DFT results

| compound | case | functional | remark | energy of the activated complex relative to the free gas and the bare glass [eV] | Ea (from the molecule's lowest state next to the bond) [eV] |
|---|---|---|---|---|---|
| As2Se3 in non-crystalline form | reaction As-Se + H2 → As-H + H-Se of one molecule with one As-Se bond, one bond selected for low ETS, r = 2.44 Å, CN(attacked As) = 3 Se, CN(leaving Se) = 2 As, θ(As–Se–As) = 84° | rev-vdW-DF2 on r2SCAN+rVV10 geometries | barely checked against measurements; a learned potential made the glass; other bonds change too; probably about 0.2 eV too low, to judge by coupled cluster on molecules | 1.01 | 0.76 |